Simulation summary

Crystal & Symmetry & Case & Method & Remark & Result \\
\hline
NiCuAl2 & Imm2 & - & MACE-MPA-0 (machine-learned potential) & - & formation energy from the elements -0.31 eV/atom \\
Sn5Si2C7 & R3m & - & rev-vdW-DF2 & - & formation energy from the elements 0.72 eV/atom \\
U2Ti & P6/mmm & - & OFR2 & - & formation energy from the elements -0.09 eV/atom \\
In3Y4BN8 & P3m1 & lattice fixed to that of Ga3Y4BN8 & r²SCAN & - & avg. NN distance r_NN 2.026 Å; mean first-shell distance ⟨R⟩ for the In site 2.118 Å \\
Ga6Al2Se5S3 & P3m1 & - & CAM-B3LYP & - & computed E_g (direct) 4.965 eV \\
Cu3AsSe4 & I-42m & +0.5% biaxial strain in the (110) plane & WC & - & DOS near E_F (about ±0.2 eV) 0.352 states/eV per atom \\
Zr2PtS6 & P-31m & - & HSE06+D3 & - & lattice parameter a 6.156 Å; c lattice constant 6.092 Å; volumetric mass density 4.733 g/cc; avg. NN distance r_NN 2.444 Å; shortest Pt–neighbor distance in the first coordination shell 2.413 Å; maximum first-shell bond length around platinum 2.413 Å \\
HfTi2C4 & Immm & lattice fixed to that of HfTi2B4 & PBEsol & - & avg. NN distance r_NN 1.988 Å; mean first-shell distance ⟨R⟩ for the C site 1.841 Å \\
2H-barium nickelate & P6_3/mmc & -2% isotropic strain within the (0001) plane & PBEsol & - & electron effective mass 1.18 m_e \\
Sb4TeSe3Cl4 & P3m1 & - & HSE06+D3 & - & electron effective mass 0.27 m_e \\
Li14MnCuO9 & P3 & - & r2SCAN+rVV10 & doubtful: the run may have ended in a false, metastable or unconverged electronic or spin state & DOS near E_F (about ±0.4 eV) 0.292 states/eV per atom; spin polarization ratio near the Fermi energy -5.68 %; largest local magnetic moment (spin contribution) 3.600 Bohr magnetons \\
Y4Hf3Ge3O18 & Cm & - & r²SCAN & doubtful & electron effective mass 0.70 m_e \\
CH7P7O4 & Pc & +1% isotropic strain within the (100) plane & HISS & - & computed band gap 2.12 eV \\
Zn3STe2 & P3m1 & - & PET-OMAD-S (machine-learned potential) & - & elastic modulus C44 21.08 GPa; Poisson's ratio (Voigt–Reuss–Hill average) 0.301; longitudinal sound velocity v_l (polycrystalline) 4.044 km s⁻¹; S-wave velocity of the polycrystalline material 2.156 km s⁻¹; Debye temperature Θ_D from the average sound velocity 245.3 K \\
C12F8N4S2 & C2/m & - & r²SCAN & - & computed band gap 0.57 eV \\
YPd5Al4 & P4/mmm & - & PET-OMat-S (machine-learned potential) & - & elastic modulus C44 57.02 GPa; Poisson's ratio (Voigt–Reuss–Hill average) 0.348; longitudinal sound velocity v_l (polycrystalline) 4.919 km s⁻¹; S-wave velocity of the polycrystalline material 2.375 km s⁻¹; Debye temperature Θ_D from the average sound velocity 316.5 K \\